r2SCAN+rVV10 predicts that ilmenite-type MgGeO3 (space group R-3, No. 148) has a modulus of rigidity of 110 GPa and a Young's modulus of elasticity of 277 GPa.
r2SCAN meta-GGA gives SmHf2N3 (samarium hafnium nitride) (space group I4/mmm, No. 139) a modulus of rigidity of 157 GPa and a Young's modulus of elasticity of 384 GPa.
r2SCAN+D4 gives Te2Se (space group P6_3mc, No. 186) a modulus of rigidity of 13 GPa and a Young's modulus of elasticity of 34 GPa.
r2SCAN meta-GGA gives Cu6InO8 (copper indium oxide) (space group Fm-3m, No. 225) a modulus of rigidity of 41 GPa and a Young's modulus of elasticity of 114 GPa.
r2SCAN+rVV10 predicts that SrRh3Ge2 (space group P6/mmm) has a modulus of rigidity of 82 GPa and a Young's modulus of elasticity of 208 GPa.
r2SCAN meta-GGA predicts that Cs2CaH4 (cesium calcium hydride) (space group I4/mmm, No. 139) has a modulus of rigidity of 11 GPa and a Young's modulus of elasticity of 26 GPa.
r2SCAN meta-GGA predicts that Ce6YO12 (space group R-3) has a modulus of rigidity of 64 GPa and a Young's modulus of elasticity of 167 GPa.
DFT (PBEsol) predicts that V36CrRh17C18 (vanadium chromium rhodium carbide) (space group P-6m2, No. 187) has a modulus of rigidity of 111 GPa and a Young's modulus of elasticity of 291 GPa.